Simulation summary

(112̄0) surface of AlN, otherwise clean, reaction NH3(g) + C2H5* → NH2* + C2H6(g) (exchange with a surface group; the molecule's H atom bonds to the surface group's C atom, and the rest of the molecule stays on the surface) at a surface Al atom, with H bonded to a neighboring N, cell area 1.07 nm² | RPBE//r²SCAN+rVV10 (remark: not checked against measurements) | activation energy Ea measured from the adsorbed state: 1.31 eV | relative energy of the TS (separated reactants = 0): 0.16 eV
InN (101̄0) surface, otherwise clean, reaction NH3(g) + CH3* → NH2* + CH4(g) (exchange with a surface group; the molecule's H atom bonds to the surface group's C atom, and the rest of the molecule stays on the surface) at a surface In atom, neighbouring N site occupied by H, cell area 1.61 nm² | rev-vdW-DF2//r²SCAN+rVV10 (remark: not checked against measurements; the barrier may be largely the molecule's release from another site) | Ea from the adsorbed state: 1.48 eV | saddle-point energy relative to the separated reactants: 0.11 eV | reverse barrier from an intermediate: 1.16 eV
adsorbate-free NiO(100), etch step CCl4(g) → CCl3 (on 2 Ni) + Cl (on 1 Ni), where the CCl3 is held only through its Cl, with no bond from its C to the surface (CCl4 breaking its C-Cl bond), cell area 1.38 nm² | rev-vdW-DF2//r²SCAN+rVV10 (remark: not checked against measurements; a spin crossing wasn't calculated; its electronic state is in doubt; no Hubbard U) | Ea from the adsorbed state: 0.27 eV | transition-state energy vs. reactants at infinite separation: -0.42 eV | reverse activation energy: 0.10 eV | effective activation energy Ea,eff (largest uphill climb from any state to a later one): 0.27 eV
α-cristobalite SiO₂(101) slab with 4.9 single Si–OH groups per square nanometer of surface, reaction O-WF5* + HCOOH → O-WF4(O2CH)* + HF (co-reactant's ligand exchange; following O-H* + WF6 → O-WF5* + HF; the grafted W is bonded to one O of the surface), simulation cell of area 1.63 nm² | rev-vdW-DF2//r²SCAN+rVV10 (remark: r2SCAN+rVV10 missed its lab check on barriers; a higher saddle may lie on the way) | activation energy Ea measured from the adsorbed state: 1.10 eV | relative energy of the TS (separated reactants = 0): 0.32 eV | ΔE‡_rev (adsorbed products → TS): 0.48 eV | effective barrier with desorption included (largest climb from any state to a later one along the reaction path): 1.15 eV
otherwise clean Si(001)-2×1, reaction F* + H* → HF(g) (recombinative desorption) at facing atoms of two dimer rows (Si-F and Si-H), 2.36 nm² cell | HSE06-D3(BJ)//r²SCAN+rVV10 (remark: r2SCAN+rVV10 missed its lab check on barriers; a state with two lone dangling bonds may have a lower, spin-polarized form) | activation energy Ea: 2.98 eV | ΔE‡_rev (adsorbed products): 0.68 eV
amorphous GeSe2, reaction Se-Se + HBr → Se-Br + H-Se of one molecule with one Se-Se bond, at the bond with the lowest transition state found | r²SCAN on r²SCAN+rVV10 geometries (remark: barely checked against measurements; a learned potential made the glass; probably about 0.2 eV too low, to judge by coupled cluster on molecules) | energy barrier relative to the most stable pre-reaction complex at the bond: 1.13 eV
GaN(0001):Cl (3 Cl per 4 top Ga), etch step *GaCl + HCl(g) → *GaCl-Cl + H (on 1 N), where Cl is shared with Ga and Ga (HCl splitting its H-Cl bond), initial first coordination shell of one Ga: N at 1.94, 1.95, 1.97 Å and Cl at 2.17 Å, in-plane cell area 1.05 nm² | HSE06-D3(BJ)//r²SCAN+rVV10 (remark: not checked against measurements; a higher saddle may lie on the way; a lower path may exist; the polar slab has an unscreened field; the saddle covers only a later part of the step) | Ea from the adsorbed state: 2.05 eV | transition-state energy vs. reactants at infinite separation: 1.83 eV | effective activation energy Ea,eff (largest uphill climb from any state to a later one): 2.05 eV
bare β-Si3N4(0001), reaction SiCl3* → SiCl2* + Cl* (further dissociation; following Si2Cl6 → SiCl3* + SiCl3*; the grafted Si is bonded to one N of the surface; SiCl3 = trichlorosilyl), 1.50 nm² cell | rev-vdW-DF2//r²SCAN+rVV10 (remark: not checked against measurements; the starting surface has a lower form) | activation energy Ea: 0.53 eV
germanium (100)-(2×1) whose dimers each hold one SH and one hydrogen, with all SH on the same side of the row, etch step (*Ge)2(*GeH)Ge(SH) + HCl(g) → (*Ge)(*GeH)GeCl(SH) + *GeH (HCl breaking the Ge-Ge back bond), Ge site with initial Ge–S 2.26 Å and Ge–Ge 2.45/2.46/2.50 Å, 1.28 nm² cell | ωB97M-V//r²SCAN+rVV10 (remark: r2SCAN+rVV10 missed its lab check on barriers; a lower path may exist) | Ea from the adsorbed state: 1.47 eV | transition-state energy vs. reactants at infinite separation: 1.24 eV | reverse activation energy: 0.82 eV | effective activation energy Ea,eff (largest uphill climb from any state to a later one): 1.47 eV
(2×2) reconstruction of clean InP(111)A, reaction Ga(CH3)3(g) → Ga(CH3)2* + CH3* (dissociative adsorption; Ga(CH3)2 goes to the P atom and CH3 to the In atom) at two bonded surface atoms (bare In and bare P), surface supercell of 1.80 nm² | ωB97M-V//r²SCAN+rVV10 (remark: r2SCAN+rVV10 missed its lab check on barriers) | Ea from the adsorbed state: 0.18 eV | saddle-point energy relative to the separated reactants: -0.67 eV | reverse activation energy: 0.62 eV | maximum uphill energy along the reaction pathway, from any state to any later one: 0.18 eV
porous OSG (SiCOH) with CH3/Si = 2/3 (Si₂₇C₁₈O₄₅H₅₄ cell), reaction Si-CH3 + CH3OH → Si-OCH3 + CH4 of one molecule with one Si-CH3 bond, bond with min. ETS among those tested | r²SCAN+rVV10 (remark: barely checked against measurements; the glass is a bond-switching model; probably about 0.2 eV too low, to judge by coupled cluster on molecules) | energy barrier relative to the most stable pre-reaction complex at the bond: 2.04 eV
H-terminated 4H-SiC(0001̄) (one H per surface C atom), etch step (*Si)3CH + HF(g) → (*Si)3CF + H2(g) (HF replacing H), in-plane cell area of 0.98 nm² | HSE06-D3(BJ)//r²SCAN+rVV10 (remark: r2SCAN+rVV10 missed its lab check on barriers; on the hexagonally stacked one of this polytype's two terraces) | Ea (from the adsorbed state): 4.29 eV | relative TS energy (separated reactants = 0): 4.10 eV | ΔE‡_rev (adsorbed products → TS): 2.62 eV
amorphous InGaZnO4 with 6.9 OH per nm², reaction O-H* + GaEt3 → O-GaEt2* + C2H6 (first ligand exchange), 1.16 nm² cell | rev-vdW-DF2//r²SCAN+rVV10 (remark: r2SCAN+rVV10 missed its lab check on barriers; one patch of a glass that a learned potential made) | activation energy Ea measured from the adsorbed state: 0.49 eV | relative energy of the TS (separated reactants = 0): -0.79 eV | ΔE‡_rev (adsorbed products → TS): 1.58 eV | effective barrier with desorption included (largest climb from any state to a later one along the reaction path): 0.49 eV
(1̄11) surface of monoclinic HfO₂, hydroxylated with 2.3 terminal and 2.3 bridging OH per nm², reaction O-H* + TaF5 → O-TaF4* + HF (first ligand exchange), simulation cell of area 1.31 nm² | r²SCAN+rVV10 (remark: this method missed its lab check on barriers; a higher saddle may lie on the way; a lower path may exist) | activation energy Ea measured from the adsorbed state: 1.29 eV | relative energy of the TS (separated reactants = 0): -2.53 eV | reverse barrier from an intermediate: 0.72 eV | effective barrier with desorption included (largest climb from any state to a later one along the reaction path): 2.00 eV
clean (101̄0)-oriented slab of wurtzite ZnO, ligand transfer O* + POCl3 → O-POCl2* + Cl*, which hands Cl to a top Zn atom (originally bonded to 3 O), cell area 1.34 nm² | RPBE//r²SCAN+rVV10 (remark: not checked against measurements) | Ea from the adsorbed state: 0.44 eV | transition-state energy vs. reactants at infinite separation: 0.39 eV | reverse activation energy: 2.40 eV
clean InAs(001)-β2(2×4), reaction CCl4(g) → CCl3* + Cl* (dissociative adsorption; CCl3 goes to the As atom and Cl to the In atom) at a threefold atom at the trench's edge and the dimer atom that it bears (bare In and bare As), 2.96 nm² cell | r²SCAN+rVV10 (remark: this method missed its lab check on barriers; its electronic state is in doubt) | Ea from the adsorbed state: 0.47 eV | saddle-point energy relative to the separated reactants: -0.06 eV | reverse activation energy: 2.13 eV | maximum uphill energy along the reaction pathway, from any state to any later one: 0.47 eV